First-principles data

Li4Sr3SnSiN6 (space group Cm, No. 8) was studied in MACE-MPA-0 (machine-learned potential), where its B_0 equals 75 GPa.